Computed values

[HSE06] lithium fluoride [#71]: calculated band gap = 8.62 eV [expt.: LiF (NaCl structure, Fm-3m): band gap 13.6 eV]
[HSE06] calcium lutetium oxide (Ca2Lu2O5) [#12]: calculated band gap = 5.50 eV